- monoclinic BaGaNbO5 in C2/c, no. 15: DFT (r2SCAN) electric field gradient Vzz at Ba 18.3 ×10²¹ V/m², Ba-site field-gradient asymmetry parameter 0.07, absolute value of the nuclear quadrupole coupling constant of barium 104 MHz, highest NQR transition frequency for Ba 52.1 MHz, electric field gradient Vzz at Ga 1.58 ×10²¹ V/m², Ga-site field-gradient asymmetry parameter 0.97
- hexagonal CuNiSr in P-6m2, no. 187: DFT (r2SCAN) electric field gradient Vzz at Sr -5.45 ×10²¹ V/m², Sr-site field-gradient asymmetry parameter 0.00, absolute value of the nuclear quadrupole coupling constant of strontium 40.2 MHz, highest NQR transition frequency for Sr 6.70 MHz, electric field gradient Vzz at Ni 0.49 ×10²¹ V/m², Ni-site field-gradient asymmetry parameter 0.00
- tetragonal Ag3Sc5 in P4/mmm, no. 123: DFT (r2SCAN) logarithmic volume derivative of the magnetic moment -0.47, bulk modulus 75.5 GPa
- orthorhombic F10Hg3O4STa2 in Fdd2, no. 43: r2SCAN+rVV10 modulus of rigidity (G) 10.3 GPa, tensile modulus 27.8 GPa, Poisson's ratio 0.34, calculated density 6.67 g/cm3, bulk modulus 26.6 GPa, universal anisotropy index A^U 2.9